Simulation summary

Cr₂SbTe in P6̄m2, no. 187 | r2SCAN meta-GGA | net magnetic moment μ: 1.70 μ_B/atom
V₃ReS₄Se₄ in P6̄m2, no. 187 | DFT-LDA | net magnetic moment μ: 0.17 μ_B/atom
NiO in R3̄m, no. 166, [0001] axis strained uniaxially by +2.4% | SCAN | net magnetic moment μ: 0.00 μ_B/atom
Ti₂NbVS₈ in Pmmm, no. 47, +4.5% shear, axes [010] and [100] | DFT-LDA | net magnetic moment μ: 0.00 μ_B/atom